According to LC-ωPBE-D3(BJ)/SMD//B3LYP-D4, the F⁻/NH4⁺-driven aqueous cleavage of the Si-N bond in the SiO_xN_y model cluster Si(OSiH3)2(NH2)-NHSiH3 (3 further explicit waters, etchant at 1 mol/L, its parts already together, an alternative to the lowest path found, associative path) (remark: this method missed its lab check; ωB97M-V's Si-N barriers are far below those from measured etch rates) has a ΔG‡ at 25 °C (maximum rise in G from the reactants or any prior minimum) of 48.7 kJ/mol.
At the r2SCAN molecular dynamics level, the recoil ejection of Hf from the surface of a-HfO2 with an areal OH density of 6.7 nm⁻² (kick along the outward normal to the Hf atom, which has 7 Hf-O bonds to the surface and lies 4.27 Å below the highest atom, 1.19 nm² cell at 0 K, one trajectory after a recoil of 27.55 eV) (remark: a learned potential made the glass) shows a PE gain (t = 79.3 fs) of 13.69 eV, a PE gain (t = 97.3 fs) of 15.35 eV, a PE gain (t = 119.8 fs) of 17.45 eV, a PE gain (t = 145.3 fs) of 19.10 eV, a PE gain (t = 172.3 fs) of 20.22 eV and a PE gain (t = 196.3 fs) of 20.42 eV.
At the PBEsol on HSE06 geometries level, a Zr dopant on a La site paired with a vacant O site in A-lanthanum(III) oxide (charge 0, spin 1/2, on the O site with 4 La at a mean 2.39 Å, about Cs symmetry, nucleus: La with 7 O at 2.36 to 2.69 Å, 3.99 Å from the atom with the most spin, mean of 2 alike) (remark: this charge is never the stable one) shows a Voronoi spin population of the atom of 0.008 electrons.
At the r2SCAN+rVV10 level, a surface Ga atom (bonded to 3 As, and to O of the adsorbate; 0.5 Å below the adsorbate-free surface's top heavy atom; one of 2 alike) beside intact adsorbed Si(OEt)4 on bare (110) face of GaAs (coverage 0.74 per nm²) shows a smallest bond length d(Ga–As) of 2.41 Å, a length of the longest gallium–arsenic bond of 2.46 Å and a Ga(surface)-O(adsorbate) bond distance of 2.18 Å.
At the r2SCAN+rVV10 level, one Se atom on a suspended h-BN monolayer with an SW defect (the relaxed defect's two sides differ, and one is called the upper) (remark: r2SCAN+rVV10 missed the one such barrier measured; bonds of the sheet break open; new bonds form within the sheet; the atom heals the defect) shows an energy of the penetration transition state with respect to the isolated atom of 0.50 eV and a ΔETS (permeation, pristine-sheet adatom reference) of 0.95 eV.
At the r2SCAN-D4/SMD//B3LYP-D4 level, Si–O bond cleavage in SiF3-OZr(OH)3 (zirconium silicate cluster model) by OH⁻ in aqueous solution (3 further explicit waters, etchant at 1 mol/L, associative path) (remark: this method missed its lab check; the change with temperature is unreliable; the metal has fewer neighbors than in many solids, so may react far more easily than its film; the metal may hold too few waters; forms with a further bridge, which can be much lower, were left out) shows a log10 of the pseudo-first-order Eyring rate constant per bond in s⁻¹ at 80 °C and 1 mol/L etchant of 6.5.
According to harmonic transition-state theory on optB88-vdW//rev-vdW-DF2, the reaction CH3CH(CH3)OH* → CH3CH(CH2)OH* + H* on Ru(0001) precovered with 1.3 dmbd per nm² (1.59 nm² cell, dmbd: 2,3-dimethylbutadiene) (remark: the same calculation in rev-vdW-DF2 missed its lab check on clean surfaces' barriers; may be too fast, as any rise to the separated fragments isn't counted) has a log10 kf(200 °C) in s⁻¹ of 5.3, a log10 kf(300 °C) in s⁻¹ of 6.4 and a log10 kf(400 °C) in s⁻¹ of 7.3.
According to DFT-HSE06, a Hf dopant on a Ga site paired with a vacant Ga site in monoclinic gallia (charge 0, spin 1, on the Ga site with 4 O at a mean 1.84 Å and the Ga site with 4 O at a mean 1.84 Å, about C2h symmetry) has a combined contribution of all gallium atoms to the net spin magnetisation of -0.03 electrons, a combined contribution of all hafnium atoms to the net spin magnetisation of 0.00 electrons and a combined contribution of all oxygen atoms to the net spin magnetisation of 2.03 electrons.